DFT results

With r2SCAN shifted to the HSE06 gap, we obtain for CaBiF5 (C2/c, No. 15) a principal index of refraction at λ = 589 nm with vibration direction 8° from c of 1.55, a refractive index at 589 nm nearly normal to the bc plane of 1.57 and a refractive index n along [010] at λ = 589 nm of 1.57.

With r²SCAN, we obtain for Fe2Ni5Rh (Pbam) a Fe 3d orbital occupancy per atom of 6.5, a band center ε_3d − EF of occupied Fe states of -3.73 eV, a Ni 3d orbital occupancy per atom of 8.8, a band center ε_3d − EF of occupied Ni states of -2.39 eV, a Rh 4d orbital occupancy per atom of 8.5 and a band center ε_4d − EF of occupied Rh states of -3.09 eV.

Calculations on Zr2GaSn (P2_1/m, No. 11) with r²SCAN yield a mean imaginary part of the interband dielectric function from 800 to 2500 nm of 24.

With r²SCAN, we obtain for CrMn2Pt (P4/mmm, No. 123) an unscreened Drude plasma energy of 4.46 eV, an unscreened plasma energy (minimum over polarisation directions) of 3.81 eV, a lowest-energy plasmon of 11.41 eV, a solar absorptance of an opaque sample of 44 %, a VLT (10 nm film) of 16 % and a hyperbolic spectral bandwidth Δ(ħω) of 0.09 eV.

Calculations on Cu5Zn2Al (I4/mmm) with r²SCAN yield a formation enthalpy of -0.15 eV/atom.

With r²SCAN, we obtain for YAmO4 (R-3m, No. 166) a formation enthalpy of -3.19 eV/atom.

With r²SCAN, we obtain for GaRuF6 (R-3) an energy above the convex hull of 30 meV per atom, an E_coh of 4.15 eV/atom and a theoretical density of 4.97 g/cc.

With r²SCAN, we obtain for ScRh4Zn3 (R-3m) a CIE 1976 lightness of 76, an a* value of 2, a b* value of 3 and a C* value in CIELAB color space of 4.

Calculations on Co2Ni5 (C2/c, No. 15) with r²SCAN yield a G of 90.1 GPa, a tensile modulus of 238 GPa, a Poisson's ratio of 0.32, a theoretical density of 9.23 g/cc, a B of 222 GPa and an elastic anisotropy index Aᵁ of 0.41.

Calculations on Ca5Te4S (Immm) with r2SCAN+rVV10 yield a stiffness coefficient c44 of 22.4 GPa, a stiffness coefficient c55 of 42.9 GPa and a stiffness coefficient c66 of 22.9 GPa.

Calculations on AgHgSBr (Pmma, No. 51) with r2SCAN+rVV10 yield a splitting of the top two valence bands of 0.00 eV.

Calculations on TiFeIr6 (P4/mmm) with r²SCAN yield a stiffness coefficient c11 of 577 GPa, a stiffness coefficient c12 of 118 GPa, a stiffness coefficient c13 of 244 GPa, a stiffness coefficient c33 of 468 GPa, a stiffness coefficient c44 of 232 GPa and a stiffness coefficient c66 of 117 GPa.

Calculations on Ag2Au3Ga2 (C2/m, No. 12) with r²SCAN yield a volume-normalized absorption cross section of a small nanosphere in water (400–700 nm) of 15 μm²/μm³ and a volume-normalized absorption cross section of a small nanosphere in water (700–1350 nm) of 2.8 μm²/μm³.

Calculations on Ca3Zn11 (Immm, No. 71) with r²SCAN yield a calculated electronic band gap of 0.00 eV.

Calculations on ScV2Pt9 (P4/mmm, No. 123) with r²SCAN yield a formation enthalpy of -0.72 eV/atom.

Calculations on Y(HF)(BF4)2F (P21/m) with r2SCAN shifted to the HSE06 gap yield a refractive index extrapolated to infinite wavelength of 1.40, an ion-clamped dielectric constant of 1.96, a refractive index at 589 nm of 1.40, a long-wavelength birefringence of 0.009, a Δn(589 nm) of 0.009 and an Abbe no. of 130.

Calculations on SrIr4Ge6 (I-42m) with r²SCAN yield a distance between the nearest iridium and germanium atoms of 2.40 Å and a distance between the nearest strontium and iridium atoms of 3.13 Å.

With r²SCAN, we obtain for GeF3 (Fm-3m, No. 225) a main component Vzz of the EFG tensor at F of 17.0 ×10²¹ V/m² and an EFG asymmetry parameter η at the F site of 0.00.

Calculations on Y2Hf4Al3N3 (C2/c, No. 15) with r²SCAN yield a N 2p orbital occupancy per atom of 4.0 and a band center ε_2p − EF of occupied N states of -5.17 eV.

With r²SCAN, we obtain for Sc4AgIn3 (P4/mmm, No. 123) a calculated electronic band gap of 0.00 eV.

Calculations on Li3Sc2NpS6 (C2/m, No. 12) with r²SCAN yield a total magnetic moment per atom of 0.00 Bohr magnetons per atom.

With r²SCAN, we obtain for TlHgRhF6 (P312, No. 149) a ⟨V_Bader⟩(Tl) of 31.8 Å³, a ⟨V_Bader⟩(Hg) of 20.2 Å³, a ⟨V_Bader⟩(Rh) of 12.0 Å³ and a ⟨V_Bader⟩(F) of 15.7 Å³.

With r²SCAN, we obtain for Sc2AuGa3 (Pmm2, No. 25) a ⟨V_Bader⟩(Sc) of 11.7 Å³, a ⟨V_Bader⟩(Au) of 25.0 Å³ and a ⟨V_Bader⟩(Ga) of 19.7 Å³.

Calculations on HfCrAl6 (P4/mmm, No. 123) with r²SCAN yield a volume per atom of 15.9 A^3/atom.

Calculations on BiSbCl6 (P1, No. 1) with r2SCAN+rVV10 yield a formation enthalpy of -1.12 eV/atom.

Calculations on MgIr5Zn6 (Immm, No. 71) with r²SCAN yield a ⟨V_Bader⟩(Mg) of 5.2 Å³, a ⟨V_Bader⟩(Ir) of 19.1 Å³ and a ⟨V_Bader⟩(Zn) of 10.8 Å³.

With r2SCAN shifted to the HSE06 gap, we obtain for KNa4GaO4 (Pbca, No. 61) a direct absorption onset at α = 1 μm⁻¹ of 4.15 eV, a calculated E_onset − Eg of 0.01 eV, a direct absorption onset at α = 10 μm⁻¹ of 4.60 eV, an absorption coefficient at 589 nm from direct transitions of 0.00 per μm and a theoretical maximum power conversion efficiency of a 0.5 μm thick solar cell from direct absorption of 0.0 %.

Calculations on Sr2Pt2Au (Immm) with r²SCAN yield a hyperbolic spectral bandwidth Δ(ħω) of 0.00 eV and a mean imaginary part of the interband dielectric function from 800 to 2500 nm of 19.

With r²SCAN, we obtain for CoMnFeS4 (P4_122, No. 91) a logarithmic volume derivative of the magnetic moment of 0.88 and a B of 69.4 GPa.

With r²SCAN, we obtain for Ca3LaGa2 (Pmc21) a stiffness coefficient c11 of 65.2 GPa, a stiffness coefficient c12 of 20.3 GPa, a stiffness coefficient c13 of 26.3 GPa, a stiffness coefficient c22 of 66.4 GPa, a stiffness coefficient c23 of 22.1 GPa and a stiffness coefficient c33 of 38.7 GPa.

With r2SCAN+rVV10, we obtain for Rb2BiPuSe4 (P2/m, No. 10) a volume per atom of 31.7 A^3/atom.

With r2SCAN+rVV10, we obtain for CaYAuTe3 (Pnma, No. 62) a splitting of the top two valence bands of 0.00 eV.